DFT results

When BaPbSe2 in R-3m is calculated with PET-OMat-S (machine-learned potential), the E_form is -1.29 eV atom⁻¹.
When Sc2SiGeS6 in R3 is calculated with rev-vdW-DF2 (remark: doubtful: it includes the strain energy of another functional's geometry), the E_form is -1.27 eV atom⁻¹.